{"compound": "Ca3Sb2", "space_group": "P-3m1, trigonal", "method": "r2SCANh", "magnetic moment [μ_B/atom]": 0.00}
{"compound": "KTl3Mn2Sn2Te8", "space_group": "P222, orthorhombic", "method": "r2SCAN+rVV10", "magnetic moment [μ_B/atom]": 0.00}
{"compound": "PmMgIr", "space_group": "P21/m, monoclinic", "method": "r2SCAN meta-GGA", "remark": "4f moments left out", "magnetic moment [μ_B/atom]": 0.00}
{"compound": "CuReO4", "space_group": "Cmcm", "method": "r2SCAN+U", "magnetic moment [μ_B/atom]": 0.00}
{"compound": "La2TaNbO2N4", "space_group": "Pmn21, orthorhombic", "method": "HSE06 hybrid DFT", "magnetic moment [μ_B/atom]": 0.00}
{"compound": "MgHg2Se3", "space_group": "Cmc21", "method": "r2SCAN+rVV10", "magnetic moment [μ_B/atom]": 0.00}
{"compound": "Ba2Pb2Ti3O10", "space_group": "Fmm2", "method": "r2SCAN meta-GGA", "magnetic moment [μ_B/atom]": 0.00}
{"compound": "Pt3Te2", "space_group": "C2/m, monoclinic", "method": "r2SCAN+D4", "magnetic moment [μ_B/atom]": 0.00}
{"compound": "Pt2HfO6", "space_group": "P-31m, trigonal", "method": "r2SCAN+U", "magnetic moment [μ_B/atom]": 0.00}
{"compound": "CsBa3Ca12Nb16O48", "space_group": "Fm-3", "method": "r2SCAN meta-GGA", "magnetic moment [μ_B/atom]": 0.00}
{"compound": "Y8P6N", "space_group": "Fm-3m, cubic", "method": "r2SCAN meta-GGA", "magnetic moment [μ_B/atom]": 0.08}
{"compound": "Pb3As4O9", "space_group": "R3, rhombohedral", "method": "HSE06 hybrid DFT", "magnetic moment [μ_B/atom]": 0.00}
{"compound": "Hg5S4O14", "space_group": "P-1", "method": "rev-vdW-DF2", "magnetic moment [μ_B/atom]": 0.00}
{"compound": "CdSn4Te5", "space_group": "P3m1, trigonal", "method": "r2SCAN+rVV10", "magnetic moment [μ_B/atom]": 0.00}
{"compound": "W2CuAl4Si", "space_group": "Pmm2, orthorhombic", "method": "r2SCAN meta-GGA", "magnetic moment [μ_B/atom]": 0.00}
{"compound": "Sc2SiSe", "space_group": "I41/amd, tetragonal", "method": "r2SCAN+rVV10", "magnetic moment [μ_B/atom]": 0.00}